Computed values

crystal & symmetry & case & method & remark & highest-frequency Γ mode without LO–TO splitting [cm^-1] \\
\hline
MnZr$_{3}$O & Cmcm & - & PBEsol & without LO-TO splitting & 409 \\
C$_{20}$H$_{14}$F$_{4}$O$_{4}$ & P$\bar{1}$ & under an applied pressure of 1 GPa & CHGNet 0.3.0+D3(BJ) (machine-learned potential) & without LO-TO splitting & 3416 \\
Ba2CoZnN & P4/mmm & - & PBEsol & without LO-TO splitting & 797 \\
Mo3Co3Ru2 & Pmm2 & - & SevenNet-l3i5 (machine-learned potential) & without LO-TO splitting & 284 \\
Nb$_{4}$Al$_{3}$Mo$_{2}$ & P$\bar{3}$m1 & - & PBEsol & without LO-TO splitting & 329 \\
MgNdNi$_{2}$P$_{2}$ & P$\bar{3}$m1 & - & SevenNet-l3i5 (machine-learned potential) & without LO-TO splitting & 308 \\
Co$_{4}$Cu$_{5}$Ni & P2/m & - & PET-OMat-S (machine-learned potential) & without LO-TO splitting & 273 \\
C$_{28}$H$_{26}$Pb$_{2}$ & P$\bar{1}$ & - & rVV10 & without LO-TO splitting & 3149 \\